First-principles data

| Compound | Space group | Case | Method | Remark | Result |
|---|---|---|---|---|---|
| TiSi2 | Fddd | C54 structure, axes b < a < c, in biaxial tension in (100), equal strains in the plane, free along its normal | DFT-r2SCAN | past the first instability in r2SCAN | strain normal to the plane (at 10% biaxial strain) -1.6 %; strain normal to the plane (at 12% biaxial strain) -2.4 %; strain normal to the plane (at 14% biaxial strain) -3.5 %; strain normal to the plane (at 16% biaxial strain) -6.2 % |
| one Ag atom on free-standing monolayer 1H-WS2 with two neighbouring empty S columns | - | at the transition state for passing through | r2SCAN+rVV10 | - | deformation energy of the sheet 2.45 eV |
| second intermediate in the aqueous cleavage of the Si-N bond of SiH-NH at a corner of the cage Si4(NH)6, whose other corners bear H (a cluster model of silicon nitride) by acid hydrolysis with H3O⁺ | - | 3 further explicit waters, etchant at 1 mol/L, associative path; at this point: adduct | B3LYP-D4/C-PCM | a structure keeps a stray imaginary mode | Si-N distance (bond to the leaving group) 2.119 Å; Si-O distance (new bond) 1.853 Å; angle between the new bond and the bond to the leaving group 170 degrees |
| gas-phase reaction CH3NNH → CH3NN + H | - | - | ωB97M(2)//PBE0-D3(BJ) | not checked against measurements | reaction enthalpy at 298 K 270.8 kJ/mol |
| aqueous reaction Si(NH2)2(OH)-NHSiH3 + HF + HCl (Si–N cleavage, silicon nitride cluster model) | - | 3 further explicit waters, etchant at 1 mol/L, its parts already together, associative path | LC-ωPBE-D3(BJ)/SMD//B3LYP-D4 | this method missed its lab check; in ωB97M-V/SMD it lies below a neighboring minimum, so is no barrier from that side | Gibbs energy of the third transition state relative to the separated reactants (H transfer, 25 °C) -80.0 kJ/mol |
| Ru (0001), bare | - | bis(ethylcyclopentadienyl)ruthenium adsorbed on a full inhibitor layer of CF3COOH (bound by CF3COOH → C2O2F3* + ½ H2; 6.3 per nm²), less one molecule per cell,, 1.57 nm² cell | transition-state theory on r2SCAN+rVV10 | not checked against measurements; the inhibitors move aside, over an unknown barrier; with estimated vibrations | Arrhenius activation energy of molecular desorption (250 °C) 0.83 eV; log10 of the prefactor of molecular desorption in s⁻¹ (250 °C) 18.2; log10 of the rate constant of molecular desorption in s⁻¹ (150 °C) 8.3; log10 of the rate constant of molecular desorption in s⁻¹ (250 °C) 10.2; log10 of the rate constant of molecular desorption in s⁻¹ (350 °C) 11.5 |
| amorphous SiO2 with 4.1 OH per nm² | - | N atom (in C7H20NSi, which has no bond to the surface; bonded to H, 2 C and Si; donating an H bond to O) of reacted SiMe3(NEt2) (turned into C7H20NSi (with H from the slab, with no bond to the surface)), coverage 0.69 per nm² | r2SCAN ΔSCF on r2SCAN+rVV10 geometries | its lab check passed, but had no case like this; one small patch, and a learned potential made the glass; the surface is metastable, as it has a lower form; other products may be lower | core-level N 1s binding energy (from the vacuum level of the adsorbate-free surface, calibrated to one measured line) 405.91 eV |
| tetragonal PbZr0.5Ti0.5O3(001) film (space group P4mm) between two short-circuited RuO2-terminated SrRuO3(001) electrodes | - | 17 cation planes thick, ending in PbO, ordered alloy, cubic perovskite SrRuO3 strained to fit the film, abrupt single-domain model | PBEsol with a finer k-mesh on r2SCAN+rVV10 geometries | the same calculation in HSE06 missed its lab check; sensitive to spin | electron barrier (interface that the polarization points away from) 1.54 eV; electron barrier (interface that the polarization points toward) 0.48 eV; hole barrier (interface that the polarization points away from) 0.87 eV; hole barrier (interface that the polarization points toward) 1.93 eV |
| β-Si3N4(0001) functionalized with NH2 at 6.0/nm² and NH at 6.0/nm² | - | band of the bend of CH bonded to two C and Hf (the 2nd highest in wavenumber of 5 such; 3 modes per cell) at the reacting site after the step N-H* + Hf(MeCp)2Me(OMe) → N-Hf(MeCp)2(OMe)* + CH4, 1.5 nm² cell | DFT-PBEsol | such values missed their lab check in r2SCAN+rVV10; the product may have lower forms | harmonic wavenumber (intensity-weighted mean) 1217 cm-1 |
| clean (010) face of orthorhombic NiSi (Pnma, shortest axis b) | - | Si atom (in SiH2; bonded to 2 H, and to 2 Ni of the surface; one of 2 alike) of reacted Si2H6 (split into H4Si2 (on Ni) and 2 × H (on Si)), coverage 0.89 per nm² | RPBE ΔSCF on r2SCAN+rVV10 geometries | not checked against measurements; the thin slab distorts; the surface is metastable, as it has a lower form; other products may be lower | core-level Si 2p3/2 binding-energy shift (relative to Si bonded to 3 H and Si in gaseous Si2H6, after adding the adsorbate-free surface's work function) -2.80 eV |
| interstitial Mo in amorphous TaN | - | relaxed from the largest voids, mean over sites | PBEsol on r2SCAN geometries | not checked against measurements; a learned potential made the glass; the glass settled further at some sites | solution energy (against bulk Mo) 0.51 eV |
| Ge (Fd-3m) substitutionally doped with 1.4×10²¹ cm⁻³ C (3.12 at.%) | - | periodic array of neutral dopants, at the undoped r2SCAN lattice, no spin-orbit coupling, conduction band edge taken at L | DFT-r2SCAN | not checked against measurements; the doped cell is a semimetal | dopant scattering potential for electrons (rms matrix element times cell volume, between states 1.11 Å⁻¹ apart and 0.03 eV from the band edge) 73 eV Å³ |
| isolated W atom on substrate-free 1H-WSe2 single layer with a same-side Se vacancy pair on nearest-neighbour sites of the upper face | - | - | RPBE on r2SCAN+rVV10 geometries | not checked against measurements; from below, a trap on the path costs more to leave; leaving the opening costs more | barrier to pass through the sheet from where it lands (from above) 1.90 eV; barrier to pass through the sheet from where it lands (from below) 0.35 eV |
| α-Al2O3 | R-3c | Zn on Al's site, charge +1, spin 1, about C3 symmetry, nucleus: O with 4 Al at 1.86 to 1.99 Å, 3.81 Å from the atom with the most spin, mean of 3 alike | DD-PBE0 on HSE06 geometries | - | isotropic ¹⁷O hyperfine coupling a -1.44 MHz; axial ¹⁷O hyperfine coupling b (A∥ = a + 2b) -1.38 MHz; quadrupole coupling eQVzz/h of ¹⁷O 2.33 MHz; net spin on the atom (in its Voronoi cell) 0.015 electrons |
| B at the coincidence interface of Rh(111) with N-terminated wurtzite AlN(000-1) | - | most stable interstitial site, one solute atom per 0.75 nm², matched at 4:3 surface cells, rotated by 30°, AlN strained by -0.1% and -0.1% | DFT-r2SCAN | not checked against measurements; an idealized interface, with no sites tried inside the AlN | segregation energy from an interstitial site in bulk Rh (negative if bound) -0.40 eV |
| SiHCl2Br⁻(g) → SiHCl2⁻(g) + Br(g) | - | - | ωB97M-V//ωB97X-D3(BJ) | not checked against measurements | dissociation energy at 0 K 2.17 eV |
| AlH3Br* + TiBr3* ⟶ TiHBr3* + AlH2Br* step at the Al-terminated γ-TiAl (110) slab | - | - | r2SCAN+rVV10//rev-vdW-DF2 | this method puts whole depositions too far uphill; a bond is so stretched that an adsorbate may be little more than its pieces; the energy of spin polarization is rev-vdW-DF2's; the slab's lower magnetic state isn't used | reaction energy (each species adsorbed separately) -0.28 eV |
| MgGa2 | P63/mmc | r2SCAN structure | DFT-PBEsol | - | ballistic conductance per area (across the (0001) plane) 0.448 ×10¹⁵ S/m²; ballistic conductance per area (across the (10-10) plane) 0.549 ×10¹⁵ S/m²; ballistic conductance per area (across the (11-20) plane) 0.563 ×10¹⁵ S/m²; ballistic conductance per area (across the (10-11) plane) 0.542 ×10¹⁵ S/m² |
| dissociation of adsorbed CH2CHCC into adsorbed CHCHCC and H on Mo/N-terminated β-Mo2N(001) | - | - | r2SCAN+rVV10//rev-vdW-DF2 | not checked against measurements; the program warned about an electronic state | reaction energy (each species adsorbed separately) 0.07 eV |
| Mo(CH3C(CH2)(CH3)N)((CH3)3CN)(N(CH3)2)2 adsorbed on Mo(321) | - | - | rev-vdW-DF2 | some starts fell apart, so it may be short-lived | longest C-N bond length within the adsorbate 1.50 Å |
| orthorhombic Pca2_1 Hf0.5Zr0.5O2 with La and Sc on 3.12% and 3.12% of the cation sites and compensating V_O on 1.56% of the O sites | - | stress-free, one quasi-random Hf15Zr15LaScO63 cell, lowest unconstrained path found for polarization reversal in 32 formula units | DFT-PBEsol | not checked against measurements | switching barrier 35.2 meV per formula unit |
| La:HfO2, monoclinic P21/c, with La on 6.25% of cation sites, compensating V_O on 1.56% and uncompensated V_O on 1.56% of O sites | - | stress-free, one quasi-random Hf30La2O62 cell | r2SCAN+rVV10 | not checked against measurements | mean static permittivity (at fixed strain) 18.5; mean optical permittivity 4.90; lowest principal static permittivity (at fixed strain) 15.4; middle principal static permittivity (at fixed strain) 19.1; highest principal static permittivity (at fixed strain) 20.9 |
| SiH3N(CH3)2 adspecies on the Si termination of tetragonal WSi2(112) | - | - | rev-vdW-DF2 | this method missed its lab check on binding energies | harmonic free energy of adsorption at 10 Pa (200 °C) 0.10 eV; harmonic free energy of adsorption at 10 Pa (300 °C) 0.37 eV; harmonic free energy of adsorption at 10 Pa (400 °C) 0.65 eV |
| wurtzite GaN with In on 16.7% of the cation sites | - | stress-free, one quasi-random Ga40In8N48 cell | DFT-HSE06 | not checked against measurements | lattice constant a 3.243 Å; lattice constant c 5.263 Å |
| coincidence interface of NiAl(110) with Ta-terminated WC-type TaN(0001) | - | matched at 13:20 surface cells, rotated by 16.1°, TaN strained by 1.5% and -0.6% | DFT-PBEsol | the same calculation in r2SCAN missed its lab check; an idealized interface | work of adhesion 4.25 J/m² |
| one F atom on free-standing monolayer 1H-MoS2 with O in place of one S of the upper face | - | - | rev-vdW-DF2 on r2SCAN+rVV10 geometries | barely checked against measurements | binding energy (at its deepest site, against the free atom, positive if bound) 1.72 eV; energy relative to ½ F2 (at its deepest site) -0.55 eV |
| NiAl | Pm-3m | in shear on (110) along [001], other stresses relaxed | DFT-r2SCAN | - | lowest phonon frequency (over a small supercell's wavevectors without the translations, negative if imaginary, at 14% shear strain) 2.09 THz; lowest phonon frequency (over a small supercell's wavevectors without the translations, negative if imaginary, at 17.5% shear strain) 1.29 THz |
| amorphous indium gallium zinc oxide with an atomic ratio of In:Ga:Zn = 1:2:1 | - | In atom (with a share of the trapped electrons; neighbours O at 2.11, 2.13, 2.31 and 2.50 Å; nearest metal In at 2.92 Å; 2.64 Å from the defect) at interstitial H (charge -1; as a hydroxyl; nearest metals In at 2.5 Å, In at 2.6 Å, In at 2.6 Å, Ga at 2.9 Å and In at 3.0 Å) | HSE06 ΔSCF on r2SCAN geometries | not checked against measurements; a learned potential made the glass; it may ionize in a larger cell; metals trap two of the electrons, and in HSE06 such forms are almost never as stable as charge +1; includes a lasting rearrangement of the glass; without the cell's charged background, about 0.2 eV higher per unit of positive charge | core-level In 3d binding-energy shift (relative to its element's mean in the defect-free film) -0.57 eV |
| wurtzite AlN alloyed with In at 8.33% of the cation sites | - | stress-free, one quasi-random Al44In4N48 cell | r2SCAN+rVV10 | - | mean Born effective charge of Al (perpendicular to c) 2.55 e; mean Born effective charge of Al (along c) 2.69 e; mean Born effective charge of In (perpendicular to c) 2.61 e; mean Born effective charge of In (along c) 2.82 e; mean Born effective charge of N (perpendicular to c) -2.55 e; mean Born effective charge of N (along c) -2.70 e |
| amorphous WO3 with an OH density of 4.1 nm⁻², as a model of native W oxide | - | reaction O-H* + MoCl5 → O-MoCl4* + HCl, 1.46 nm² cell | HSE06-D3(BJ)//r2SCAN+rVV10 | not checked against measurements; one patch of a glass that a learned potential made | reaction energy (from the separated reactants to the adsorbed products) -0.28 eV; reaction energy (from the separated reactants to the separated products) 0.13 eV; reaction energy (from the separated reactants to the separated products, with the surface annealed) -0.16 eV; desorption energy of the gaseous product 0.41 eV |
| non-crystalline In-Zn oxide of metal composition In:Zn = 1:1 | - | O atom (bonded to 4 In; 2.99 Å from the defect) at an O vacancy holding two H (charge 0; as two H on metals; the missing O was bonded to 4 In; nearest metals In at 2.1 Å, In at 2.1 Å, In at 2.3 Å, In at 2.5 Å and In at 3.5 Å) | DFT-r2SCAN | such values missed their lab check; a learned potential made the glass; includes a lasting rearrangement of the glass | quadrupole coupling C_Q of ¹⁷O 1.70 MHz; field-gradient asymmetry η 0.75 |
| appearance of Br⁺ from gaseous Si(O)HBr under electron impact (co-products: Si(O)H + 2 e⁻) | - | - | B2GP-PLYP-D3(BJ)//ωB97X-D3(BJ) | not checked against measurements | thermochemical threshold energy at 0 K 15.37 eV |